DFT results

At the r²SCAN level, (Zn, W)-codoped w-GaN with Zn on 25% and W on 8.33% of cation sites (stress-free, single Ga32Zn12W4N48 special quasirandom structure, lowest-barrier path found without constraints for polarization reversal in 48 formula units) (remark: not checked against measurements) shows an energy barrier for polarization reversal of 99.2 meV per formula unit.

According to r²SCAN-D4//ωB97X-D3(BJ), the gas-phase reaction TaI5 + H2O2 → Ta(OOH)I4 + HI (remark: the same calculation in ωB97M-V missed its lab check on transition metals' reaction enthalpies) has a reaction enthalpy ΔHr (298 K) of -46.8 kJ/mol.

At the r²SCAN with HSE06 band edges level, Ni in an interstitial position (Ni_i) in luzonite Ga3AlAs4 in No. 215 (atomically ordered alloy) (remark: a lower state may be missing) shows a highest thermodynamically stable charge state of 1 e and a lowest thermodynamically stable charge state of 0.00 e.

According to LAK on r²SCAN geometries, an O atom (bonded to 3 In and 1 Zn; 3.59 Å from the defect) at interstitial H (charge +1; as a hydroxyl; nearest metals Zn at 2.5 Å, Zn at 2.6 Å, Zn at 2.6 Å, In at 2.6 Å and In at 2.8 Å) in amorphous indium-zinc oxide (1:1 In:Zn) (remark: such values missed their lab check; a learned potential made the glass; the sign means little, as η is near 1) has an electric quadrupole coupling constant C_Q of the O-17 nucleus of -2.22 MHz.

According to HSE06, V_O near the a-La2O3/a-HfO2 interface (interface 1, depth 1.2 Å into a-La2O3, CN(Hf) = 1, CN(La) = 3) (remark: one site in one model; this method missed its lab check) has a U_eff (q = 0) of 0.71 eV and a U_eff (q = -1) of 0.23 eV.

According to r²SCAN, vacancy-assisted Nb migration in tungsten (W) in No. 223 (substituting for W, as a complex with a vacant W site) (remark: this method missed its lab check on differences between solutes) has a diffusion activation energy at the equilibrium vacancy concentration of 6.88 eV and a Q at fixed vacancy concentration of 3.12 eV.

At the PBEsol on r²SCAN geometries level, Nb in an interstitial position (Nb_i) in vanadium aluminum carbide (V2AlC) in No. 194 (remark: not checked against measurements; it pushes an atom of V off its site) shows a solution energy of Nb relative to bulk Nb of 4.30 eV.

According to RPBE//rev-vdW-DF2, the reaction BH* → B* + H* on Pt(111) has an Ea from the adsorbed reactant of 0.73 eV.

At the RPBE ΔSCF on r²SCAN+rVV10 geometries level, a surface Ta atom (bonded to H and 3 N, and to 2 C and S of the adsorbate; 0.1 Å above the adsorbate-free surface's top heavy atom) beside reacted EtSH (split into C2H5 (on Ta), S (on Ta) and H (on Ta)) on bare θ-TaN(0001), ending in Ta (adsorption density 1.12 nm⁻²) (remark: its lab check passed, but had no case like this; the surface is metastable, as it has a lower form; other products may be lower) shows a XPS chemical shift of Ta 4f7/2 from the substrate component of -0.20 eV.

According to r²SCAN, crystalline InAlP2 (P-4m2) with 3.4×10²⁰ cm⁻³ of Mg impurities at 3.12% In-site occupancy (atomically ordered alloy, neutral dopants on a regular lattice, r2SCAN cell of the dopant-free crystal, SOC off) (remark: the same calculation in HSE06 missed its lab check) has a m*_opt (holes) of 0.611 mₑ and an unscreened plasma frequency of 0.876 eV.

At the r²SCAN level, an O atom (bonded to 2 In, 1 Ga and 1 Zn at 1.90 to 2.28 Å) in amorphous indium gallium zinc oxide with an atomic ratio of In:Ga:Zn = 3:1:1 (quenched structure 6, no defects) (remark: such values missed their lab check; a learned potential made the glass; the sign means little, as η is near 1) shows an electric quadrupole coupling constant C_Q of the O-17 nucleus of 1.95 MHz and an asymmetry parameter η of the electric field gradient tensor of 0.96.

At the LAK + defect scattering theory level, a defect pair of an Al-site vacancy and O in an interstitial position (V_Al–O_i) in purple gold (AuAl2) in No. 225 (remark: not checked against measurements; a host atom left its site as it relaxed; spin-orbit coupling would change it; only metastable, as the same atoms are lower as a pair) shows a specific residual resistivity (dilute limit) of 18.1 μΩ cm per at.%.

According to HSE06, V_O–F complex near the a-Al2O3/a-SiO2 interface (1.7 angstroms inside the SiO2 (amorphous) from interface 1) (remark: one site in one model; shallow levels aren't counted; includes a wider rearrangement of the stack) has a stable defect charge at EF − EV = 0, with EV that of a-Al2O3 of 1 e and a q(EF = E_CBM), a-Al2O3 of -1 e.

At the r²SCAN+rVV10 level, the band of the C-C stretch of CH2 bonded to C and Si (mixed with the C-C stretch of CH3 bonded to C; one mode per cell) at the reacting site after the step O-H* + Si(nPr)(OMe)3 → O-Si(nPr)(OMe)2* + MeOH on (101)-oriented alpha-cristobalite SiO2 with 4.9 Q3 Si-OH surface sites per nm² (simulation cell of 1.6 nm²) (remark: not checked against measurements; the product may have lower forms) shows an out-of-plane IR intensity per cell of 0.5 km/mol.

According to r²SCAN on HSE06 geometries, a defect pair of a B-site vacancy and a substitutional S impurity at the N site (VB–SN) in cubic boron nitride (charge -1, spin 1/2, about C3v symmetry, nucleus: S with 3 B at 1.84 Å, part of the defect and with the most spin) (remark: the isotropic part lacks core polarization) has an isotropic ³³S hyperfine constant of 421 MHz and a ³³S axial hyperfine coupling constant b (where A∥ = a + 2b) of 32.0 MHz.

At the PBE0-D3(BJ)//ωB97X-D3(BJ) level, gaseous Sc(NH2)(OEt)2 (name: amidodiethoxoscandium) (remark: not checked against measurements) shows a vertical IP of 8.63 eV, an adiabatic ionization energy of 8.08 eV, an adiabatic EA of 0.28 eV and a vertical detachment energy of the anion of 0.47 eV.